DFT results

crystal	space group	method	remark	formation enthalpy [eV/atom]
AgTlK₂H₄	#44	hybrid DFT (HSE06)	-	-0.1
NaRuBi2O6	P21/c	hybrid DFT (HSE06)	not the ground state	-1.2